{"formula": "BaMgPtGe2 (100)", "sg": "I-4m2", "case": "d_slab = 6.6 Å", "xc": "DFT-HSE06", "E_vac − E_F [eV]": 3.36}
{"formula": "ZrBi (001)", "sg": "P4/nmm", "case": "d_slab = 18.8 Å", "xc": "DFT-PBEsol", "E_vac − E_F [eV]": 4.49}
{"formula": "Au2Ag8Zn", "case": "(001) film, film thickness ~12 Å, plane indexed on the ordered lattice, Mg replacing the outermost Ag atoms", "xc": "DFT-PBEsol", "E_vac − E_F [eV]": 3.69}
{"formula": "CaLa2Ir", "case": "(11-20) film, film thickness ~8 Å, plane indexed on the ordered lattice", "xc": "DFT-r2SCAN", "E_vac − E_F [eV]": 2.83}
{"formula": "Pd3Se2", "sg": "R32", "case": "(0001) surface, 13.0 Å film", "xc": "DFT-r2SCAN", "remark": "doubtful", "E_vac − E_F [eV]": 5.27}
{"formula": "V5Ru2 (100)", "sg": "C2/m", "case": "d_slab = 9.3 Å", "xc": "optB88-vdW", "E_vac − E_F [eV]": 4.22}
{"formula": "La4AsTe3 (10-10)", "sg": "R-3m", "case": "d_slab = 5.1 Å", "xc": "SG4", "E_vac − E_F [eV]": 2.94}
{"formula": "Ag4CuZn5 (110)", "sg": "P4/mmm", "case": "d_slab = 8.4 Å", "xc": "HISS", "E_vac − E_F [eV]": 4.46}
{"formula": "TaNb4Ge3 (101)", "sg": "I4/mcm", "case": "d_slab = 9.1 Å", "xc": "BEEF-vdW", "E_vac − E_F [eV]": 4.30}
{"formula": "ScRhPtZn (110)", "sg": "F-43m", "case": "d_slab = 4.4 Å", "xc": "DFT-PBEsol", "E_vac − E_F [eV]": 4.07}
{"formula": "BaCaZn (010)", "sg": "C2/m", "case": "d_slab = 6.7 Å", "xc": "DFT (LDA)", "E_vac − E_F [eV]": 1.26}
{"formula": "Sr2Zn6Ga3", "case": "(10-10) film, film thickness ~13 Å, plane indexed on the ordered lattice, In replacing the outermost Ga atoms", "xc": "SOGGA", "E_vac − E_F [eV]": 3.44}
{"formula": "Zr2Ni2Sb", "case": "(100) film, film thickness ~10 Å, plane indexed on the ordered lattice, Cu replacing the outermost Ni atoms", "xc": "DFT-HSE06", "E_vac − E_F [eV]": 3.72}
{"formula": "Hf6MoAl (100)", "sg": "I4/mmm", "case": "d_slab = 4.5 Å", "xc": "DFT-r2SCAN", "E_vac − E_F [eV]": 4.08}
{"formula": "TiPt2Al (110)", "sg": "P4/mmm", "case": "d_slab = 8.0 Å", "xc": "DFT-HSE06", "E_vac − E_F [eV]": 4.61}
{"formula": "Ta2WGe3Si3 (001)", "sg": "C2", "case": "d_slab = 6.6 Å", "xc": "optB88-vdW", "E_vac − E_F [eV]": 4.44}
{"formula": "NbRuGe (11-20)", "sg": "P-6m2", "case": "d_slab = 6.4 Å", "xc": "MGGAC", "E_vac − E_F [eV]": 4.62}
{"formula": "CoAl5 (10-10)", "sg": "P-3m1", "case": "d_slab = 4.9 Å", "xc": "DFT-PBEsol", "E_vac − E_F [eV]": 4.26}
{"formula": "In4AlP3Sb2 (100)", "sg": "I-4m2", "case": "d_slab = 6.4 Å", "xc": "DFT-PBEsol", "remark": "doubtful", "E_vac − E_F [eV]": 4.67}
{"formula": "Pd2InSb (100)", "sg": "P21/c", "case": "d_slab = 7.9 Å", "xc": "vdW-DF3-opt1", "E_vac − E_F [eV]": 4.51}
{"formula": "SrPtSb (11-20)", "sg": "P-6m2", "case": "d_slab = 11.3 Å", "xc": "DFT-PBEsol", "E_vac − E_F [eV]": 3.85}
{"formula": "InBi", "sg": "P-6m2", "case": "(11-20) surface, 8.6 Å film", "xc": "DFT-r2SCAN", "E_vac − E_F [eV]": 4.19}
{"formula": "Sr3Au2Sn (101)", "sg": "P4/mmm", "case": "d_slab = 14.4 Å", "xc": "SOGGA", "E_vac − E_F [eV]": 3.13}
{"formula": "TiBi2", "case": "(101) film, about 9 Å thick, with antimony in place of the outermost bismuth", "xc": "DFT-r2SCAN", "E_vac − E_F [eV]": 4.17}
{"formula": "LaY4Al2 (11-20)", "sg": "R-3m", "case": "d_slab = 8.0 Å", "xc": "HSE12s", "E_vac − E_F [eV]": 3.44}
{"formula": "YRh2As2", "sg": "P4/nmm", "case": "(100) surface, 8.3 Å film", "xc": "DFT-HSE06", "E_vac − E_F [eV]": 4.22}
{"formula": "FeNb2S6", "case": "neutral missing S atom (site 2 of 3) in a sheet, supercell size: 27 atoms", "xc": "HSEsol", "remark": "doubtful: this k-mesh is coarse for a metal", "E_vac − E_F [eV]": 5.52}
{"formula": "Ta2W", "case": "(001) film, about 10 Å thick", "xc": "HSEsol", "E_vac − E_F [eV]": 4.05}
{"formula": "ordered Sr1.5Ca0.5Zn", "case": "(110) film, about 8 Å thick, with cadmium in place of the outermost calcium", "xc": "WC", "E_vac − E_F [eV]": 1.31}
{"formula": "HfPtNiIn", "case": "(110) film, about 9 Å thick, with cadmium in place of the outermost indium", "xc": "DFT-HSE06", "E_vac − E_F [eV]": 4.17}
{"formula": "YSc2Pd4In (10-10)", "sg": "R-3m", "case": "d_slab = 5.4 Å", "xc": "DFT-HSE06", "E_vac − E_F [eV]": 3.45}
{"formula": "TaMo2 (110)", "sg": "P4/mmm", "case": "d_slab = 4.5 Å", "xc": "DFT-r2SCAN", "E_vac − E_F [eV]": 4.50}